| crystal | system | theory | remark | Fermi level position above the In0.5Ga0.5As VBM where the stable charge state changes between 0 and -1 [eV] | trap level (0/-1) below EC of In0.5Ga0.5As [eV] | Et − Ev (0/-1), a-Al2O3 [eV] | thermodynamic transition level (0/-1), energy below the conduction band minimum of amorphous Al2O3 [eV] |
|---|---|---|---|---|---|---|---|
| Ga on As's site near the interface of Al2O3 on cation-terminated In0.5Ga0.5As(001) | 5.0 Å into the In0.5Ga0.5As from interface 1, the upper cation-terminated (001) face of In0.5Ga0.5As against Al2O3, at a site bonded to 2 Ga + 2 In | hybrid DFT (HSE06) | one site in one model; this method missed its lab check | 0.43 | 0.09 | 2.82 | 2.62 |